Simulation summary

B2CoFe (Pmc2_1, no. 26), +0.8% [001] uniaxial strain | GGA-PBE | longest Co bond length in the first coordination shell 2.141 angstrom | mean transverse normal strain -0.251 %